First-principles data

formula & symmetry & system & theory & remark & added thermal resistivity at 300 K [m K/kW] \\
\hline
β-Si3N4 & P63/m & interstitial Fe, neutral, 2 unpaired electrons, 1e20 defects/cm³, averaged over directions & r²SCAN + T-matrix and Boltzmann transport & this method missed its lab check; leaves out scattering by the defect's spin or reorientation; may not be converged in the phonon mesh; this method makes the pure crystal's conductivity far too high; rough, as an atom is too loosely held to be harmonic & 3.2 \\